DFT results

compound & symmetry & case & theory & result \\
\hline
orthorhombic PtSi & Pnma & Pb substitutional on Si, 6.25% Pb-doped & GGA-PBEsol & electronic density of states near the Fermi level (within about 0.4 eV) 0.261 states/eV per atom \\
Si$_4$Sn & C2/m & - & DFT-LDA & theoretical energy separation between the highest filled and lowest empty states 0.166 eV \\
CuNi5Se8 & F-43m & Sn substituting for Ni (4-fold site), 20% Sn & BEEF-vdW & electronic density of states near the Fermi level (within about 0.4 eV) 0.633 states/eV per atom \\
Pb2SSe & Pmmm & Br substituting for S (site 1 of 2), 1 in 6 & HSE & theoretical energy separation between the highest filled and lowest empty states 0.000 eV \\
O$_7$Si$_2$TiY & C2 & H substitutional on O (site 2 of 4), 14.3% H-doped & HSEsol & theoretical largest E$_g$ near the Fermi energy 3.728 eV; theoretical energy separation between the highest filled and lowest empty states 2.171 eV; M$_{tot}$ per cell 2 Bohr magnetons; maximum local spin moment 1.361 Bohr magnetons \\
Ba3Mg4La & P4/mmm & (110) surface, 8.8 Å film & r2SCAN+D3(BJ)-ATM & theoretical electronic band gap 0.00 eV \\
K2Pb2AsSb & P3m1 & (11-20) surface, 6.6 Å film & MACE-MPA-0 (machine-learned potential) & surface formation energy 0.30 J/m2 \\
AlCV$_2$ MAX phase & - & Sb substitutional on Al, 1 out of 8 & vdW-DF2 & electronic density of states near the Fermi level (within about 0.4 eV) 0.606 states/eV per atom \\